{"formula": "LaHf3As4", "sg": "Pmmn", "xc": "r2SCAN+rVV10", "formation energy [eV per atom]": -1.26}
{"formula": "Ir2Ni2S5", "sg": "P6_3/mmc, No. 194", "xc": "r2SCAN+rVV10", "formation energy [eV per atom]": -0.34}